MACE-MPA-0 (machine-learned potential) predicts that FeHfSi in P4/nmm, no. 129 has a modulus of rigidity (Hill average) of 63.90 GPa, a VRH Young's modulus of 168.1 GPa, an elastic constant C11 of 206.7 GPa, an elastic constant C12 of 81.82 GPa, an elastic constant C13 of 151.3 GPa and an elastic constant C33 of 248.9 GPa.